DFT results

reaction SiN(CH3)2* → N(CH3)2* + Si* on Si-terminated C54-TiSi2(111); RPBE//rev-vdW-DF2 (remark: not checked against measurements; the surface itself rearranges); reaction energy relative to isolated adsorbed species, without coadsorbate interactions 0.02 eV
bulk InAs (F-43m) in which Ga substitutes for 6.25% of the In (N_Ga = 1.1×10²¹ cm⁻³), non-SOC calculation, ordered array of charge-neutral dopants, undoped r2SCAN+rVV10 cell parameters; HSE06 on r2SCAN geometries (remark: not checked against measurements); EV(doped) − EV(undoped) with the host cores aligned -0.014 eV; spectral weight retained by the valence band edge 99 %; atom-projected weight of Ga at the valence band edge EV 1.1 %; shift of the conduction band minimum on doping, referenced to the host atomic cores -0.060 eV; Bloch spectral weight of the CB edge 99 %; Ga character of the CBM 3.7 %
H at an interstitial site in amorphous Ga-Zn oxide (Ga:Zn = 1:1 at. ratio), average over sites; HSE06 (remark: a learned potential made the glass; not checked against measurements; the RPA puts such levels lower in energy; some of its traps are shallow in r2SCAN, and may ionise in a larger cell); (+1/-1) defect level below the bottom of the conduction band -0.22 eV; energy separation EC − ET for the +1/-1 transition, each charge state having made any downhill hop -0.22 eV
gas-phase reaction Ru(C2H5)Cp(CO)2 + Si(OH)(CH3)(OSiH3)2 → Ru(OSi(CH3)(OSiH3)2)Cp(CO)2 + C2H6, second reactant: a molecular model of a silanol beside a methyl; surface modeled: a low-k organosilicate; ωB97M-V//ωB97X-D3(BJ) (remark: not checked against measurements); activation enthalpy at 298 K relative to the separated reactants on the singlet surface 230.2 kJ/mol
an isolated pair of neutral C and Br atoms, lowest electronic state found, relative to the separate atoms; scalar-relativistic ωB97M-V (remark: not checked against measurements); pair interaction energy at an interatomic distance of 0.4 Å 876.2 eV; pair interaction energy at an interatomic distance of 0.45 Å 630.2 eV; pair interaction energy at an interatomic distance of 0.5 Å 464.2 eV; pair interaction energy at an interatomic distance of 0.6 Å 268.8 eV; pair interaction energy at an interatomic distance of 0.7 Å 166.0 eV; pair interaction energy at an interatomic distance of 0.8 Å 104.0 eV
amorphous indium-zinc oxide (1:5 In:Zn), In atom (bonded to 6 O at 2.10 to 2.39 Å), pristine structure from quench run 2; r2SCAN (remark: such values missed their lab check, which had only other elements; a learned potential made the glass); ¹¹⁵In nuclear quadrupole coupling constant (C_Q) 146 MHz; quadrupolar asymmetry parameter ηQ 0.62
SiO2(101) surface in the α-cristobalite phase with a silanol number of 4.9 OH/nm² (single silanols), etch step (*O)3Zr(OH) + HF(g) + H2O(g) → (*O)3ZrF + H2O(g) + H2O(g) (HF replacing OH, with H2O as the proton's relay; Zr in place of the reacting Si atom), cell area 1.63 nm²; r2SCAN+rVV10; zero-point contribution to ΔE_rxn from separated reactants to separated products 0.02 eV
amorphous organosilicate dielectric (SiCOH) with a CH2 bridge fraction of 0.25 (model composition Si32C16O48H32), one HF molecule, bottleneck of one cell, d(center–nearest atom) = 2.26 Å in the unperturbed host, guest–host d_min = 1.99 Å for H···H; r2SCAN on r2SCAN+rVV10 geometries (remark: not checked against measurements; the glass is a bond-switching model); energy barrier for permeation from the gas phase to the highest saddle point on the most favourable path through the glass -0.18 eV; migration energy Em (deepest site to the peak of the lowest-barrier path across the glass) 0.34 eV
cubic RuAl (Pm-3m, no. 221), slip on (110) with slip vector [001]; r2SCAN (remark: not checked against measurements; this method probably overstates the magnetism); unstable stacking fault energy γ_usf with relaxation only normal to the slip plane 1130 mJ/m²; position of the unstable stacking fault as a fraction of the slip vector (normal relaxation only) 0.5; maximum restoring stress, relaxation along the plane normal only 17.10 GPa
reaction 3 Ir(acac)(CO)2(g) + 5 SiH4(g) → Ir3Si5(s) + 3 CH3C(O)CHCCH2(g) + 3/2 CO2(g) + 9/2 CO(g) + 10 H2(g) + 3/2 H2O(g), acac: acetylacetonate; r2SCAN+rVV10//rev-vdW-DF2 (remark: this method missed its lab check, putting depositions too far uphill); electronic energy of reaction 2.48 eV; Gibbs free energy change at 200 °C for gaseous reactants and products each at 1 bar -6.34 eV; Gibbs free energy change at 300 °C for gaseous reactants and products each at 1 bar -7.98 eV; Gibbs free energy change at 400 °C for gaseous reactants and products each at 1 bar -9.64 eV
H at an interstitial site in amorphous In-Zn oxide (In:Zn = 1:1 at. ratio), charge state -1, OH group bound to Zn (1.93 Å) and In (2.14 Å) through O, H···O distance to the next O 1.65 Å; r2SCAN (remark: a learned potential made the glass; this method's wavenumbers just missed their lab check); harmonic O–H bond-stretching wavenumber 2987 cm-1; d(O–H) 1.001 angstrom; Bader net charge on hydrogen 0.63 e
bare Ru(0001), O atom (in C4CrO4; bonded to C; one of 2 alike) of reacted Cr(CO)6 (split into C4CrO4 (on Ru) and 2 × CO (on Ru)), coverage 0.99 per nm²; r2SCAN on r2SCAN+rVV10 geometries (remark: other products may be lower); ground-state Bader charge of O -1.12 e; range of initial-state O 1s core-level shifts among like atoms (max − min) 0.10 eV
monoclinic ordered Ga0.125Al0.875N (Cm, no. 8), Y-on-Al substitution, ordered alloy, Wyckoff position 2a, coordinated by 4 N at an average distance of 1.90 Å; r2SCAN with HSE06 band edges + a polaron self-interaction correction; 0–0 transition energy for electron capture starting from charge state +1 4.82 eV; relaxation energy for electron capture in charge state +1 0.64 eV; average phonon energy for electron capture in charge state +1 72 meV; lower bound on the electron–phonon coupling strength (Huang–Rhys S) for electron capture at defect charge +1 8.8; classical NMP barrier (e⁻ capture, initial charge state +1) 6.90 eV; emission bandwidth at 300 K for electron capture by a center of charge +1 0.54 eV
complex of a Ga vacancy and 2 added H near the a-HfO2/a-InGa3Zn2O8 interface, a-InGa3Zn2O8 side of interface 1, d = 3.0 Å; HSE06 (remark: one site in one model; includes a wider rearrangement of the stack; the passivant doesn't stay bonded at the defect; an unsure charge correction; not checked against measurements); binding energy against dissociation into 2 free H atoms (positive = bound), at EF = EV + Eg/2 of amorphous InGa3Zn2O8 8.87 eV
N dangling bond (backed by two Ga and one Al) with O in place of the N near the interface of Al2O3 on Al0.25Ga0.75N(0001), interface 2 (Al2O3 on N-polar Al0.25Ga0.75N(000-1)), 1.3 Å into the Al0.25Ga0.75N; HSE06 (remark: one site in one model; not checked against measurements); passivation reaction energy (negative if exothermic) exchanging atoms with O2 molecules and N2 molecules (Fermi level at mid-gap of Al0.25Ga0.75N) -4.30 eV
amorphous InGaZnO_x (In/Ga/Zn molar ratio 4/1/1), In atom (neighbours O at 2.07, 2.11, 2.16 and 2.21 Å; H at 1.80 Å; nearest metal Ga at 3.03 Å; 1.6 Å from the defect) at an O vacancy holding two H (charge +2; as one H on metal and a hydroxyl; the missing O was bonded to 2 In, 1 Ga and 1 Zn; nearest metals In at 1.6 Å, Ga at 2.4 Å, In at 2.5 Å, Zn at 2.8 Å and In at 3.7 Å); LAK on r2SCAN geometries (remark: such values missed their lab check, which had only other elements; a learned potential made the glass); ¹¹⁵In nuclear quadrupole coupling constant (C_Q) -187 MHz; quadrupolar asymmetry parameter ηQ 0.48
cubic Al2Lu (Fd-3m, no. 227); RPBE (remark: not checked against measurements); energy of formation of a Schottky defect per formula unit in the dilute limit 4.63 eV; energy to form two complementary antisites, unbound and far apart 2.91 eV; EFP(Al) for a non-interacting vacancy and interstitial 5.21 eV; EFP(Lu) for a non-interacting vacancy and interstitial 7.75 eV
amorphous indium gallium zinc oxide (In:Ga:Zn = 2:1:2 in atomic ratio) with interstitial oxygen, at a site where it rests at charge 0 as a peroxide ion, with O bonded to Ga at 1.88 Å, Zn at 2.01 Å, and O bonded to In at 2.12 Å, Zn at 2.16 Å, In at 2.50 Å, Fermi level at the conduction band minimum, against ½O2; r2SCAN (remark: a learned potential made the glass; not checked against measurements, and a related check on crystals missed; one site in one model); ΔEf (charge 0) 0.85 eV; ΔEf (charge -2) -0.57 eV
dissociation of adsorbed Al(C2H5)I2 into Al(C2H5)I* and I* on Al-terminated Al3Ti(110); rev-vdW-DF2 (remark: this method puts whole depositions too far uphill); reaction energy relative to isolated adsorbed species, without coadsorbate interactions 0.03 eV
monoclinic ZrO2 (P21/c), Rh on Zr's site, charge -1, atom: O with 1 Rh at 1.99 Å and 2 Zr at 2.05 to 2.09 Å, 2.0 Å from the defect; r2SCAN ΔSCF (remark: such values missed their lab check); O 1s XPS chemical shift vs. the equivalent site in the defect-free crystal 0.10 eV; O 1s core-level binding energy shift relative to the average over O sites in the perfect crystal -0.12 eV; initial-state O 1s binding-energy shift with respect to the corresponding site in the pristine crystal 0.34 eV; screening contribution to the O 1s binding-energy shift with respect to the corresponding site in the pristine crystal -0.24 eV
Ge-doped β-Ga2O3 (C2/m, 2.5% of Ga sites substituted, 9.5×10²⁰ cm⁻³), neutral dopant in a periodic supercell, site coordinated by 4 O, undoped r2SCAN lattice parameters, Cs site symmetry, without SOC; LAK on r2SCAN geometries (remark: the same calculation in HSE06 missed its lab check; another form is close in energy, and other methods may prefer it); Moss–Burstein shift from rigid-band filling of the pure host to the same electron concentration 1.027 eV; rigid-band conductivity effective mass of the pure host at the same free-electron density 0.427 m₀; bare plasma frequency ωp of the pristine host under rigid-band n-type doping to the same carrier density 1.75 eV
phosphosilicate glass with one P to eight Si (modelled as Si32P4O74), reaction P=O + H2O → P(OH)-OH of one molecule with one P=O bond, at one 1.45 Å bond picked for a low transition state and for a low product, with the attacked P bonded to 4 O, and the double bond's O to 1 P; PBE0-D3(BJ) on r2SCAN+rVV10 geometries (remark: barely checked against measurements; the glass is a bond-switching model; probably about 0.2 eV too low, to judge by coupled cluster on molecules); transition-state energy relative to the gas-phase molecule and pristine glass 0.98 eV; reaction barrier measured from the molecule's most stable state beside the bond 1.22 eV
hydroxylated α-Al2O3(0001) slab carrying 15.3 bridging OH groups per square nanometer of surface, surface O atom (bonded to H and 2 Al, and to Ta of the adsorbate; donating 2 H bonds to O; level with the adsorbate-free surface's top heavy atom; O-Al 1.88 to 2.02 Å, O-adsorbate Ta 2.30 Å) beside the adsorbed product of the step O-H* + TaCl5 → O-TaCl4* + HCl, surface coverage 0.73 nm⁻²; r2SCAN on r2SCAN+rVV10 geometries (remark: the product may have lower forms); ground-state Bader charge of O -1.45 e; final-state partial charge on O from Bader analysis, including the charge of the core hole -0.94 e
gaseous HfCl, name: hafnium monochloride; r2SCAN-D4//ωB97X-D3(BJ) (remark: not checked against measurements; includes a large, rough spin-orbit shift); ionization energy without geometry relaxation 6.94 eV; ionization energy (adiabatic) 6.83 eV; electron affinity E(optimized neutral) − E(optimized anion) 0.60 eV; vertical detachment energy of the anion 0.74 eV